Calculations on CuF(hfac) + e⁻ → CuF + hfac⁻ (gas-phase DEA) (hfac: hexafluoroacetylacetonato) with ωB97M-V//ωB97X-D3(BJ) (remark: not checked against measurements) yield a thermodynamic threshold energy at 0 K of -0.81 eV.
With CCSD(T)//ωB97X-D3(BJ), we obtain for the gas-phase dissociative electron attachment e⁻ + WF5(OH) → WF4(OH) + F⁻ (remark: not checked against measurements) a thermodynamic threshold energy at 0 K of 1.41 eV.
With PBE0-D3(BJ)//ωB97X-D3(BJ), we obtain for the gas-phase dissociative ionization e⁻ + AlMe2(iPr-amd) → AlMe2⁺ + iPr-amd + 2 e⁻ (iPr-amd: N,N'-diisopropylacetamidinato) (remark: not checked against measurements) a thermodynamic threshold energy at 0 K of 11.27 eV.
With CCSD(T)//ωB97X-D3(BJ), we obtain for the gas-phase DEA reaction CoBr(CO)₃ + e⁻ → Co(CO)₃⁻ + Br (remark: not checked against measurements; a large triples correction; a ground state's spin is unsure) a thermodynamic threshold energy at 0 K of 0.75 eV.
Calculations on the gas-phase dissociative electron attachment e⁻ + ScH(iPr)2 → Sc(iPr)2 + H⁻ with r2SCAN-D4//ωB97X-D3(BJ) (remark: not checked against measurements) yield a thermodynamic threshold energy at 0 K of 2.52 eV.
With CCSD(T)//ωB97X-D3(BJ), we obtain for the gas-phase dissociative electron attachment e⁻ + PGMEA → CH3OCH2CH(CH3)OCO⁻ + CH3 (parent molecule: 1-methoxy-2-propyl acetate) (remark: not checked against measurements) a thermodynamic threshold energy at 0 K of 2.47 eV.
With PBE0-D3(BJ)//ωB97X-D3(BJ), we obtain for the gas-phase ion-pair formation e⁻ + WO2(NMe2) → WO2⁻ + NMe2⁺ (rearranged) + e⁻ (remark: not checked against measurements) a thermodynamic threshold energy at 0 K of 8.10 eV.
With ωB97M-V//ωB97X-D3(BJ), we obtain for the gas-phase dissociative ionization e⁻ + SeCl(SMe) → SeCl + SMe⁺ (rearranged) + 2 e⁻ (remark: not checked against measurements) a thermodynamic threshold energy at 0 K of 10.25 eV.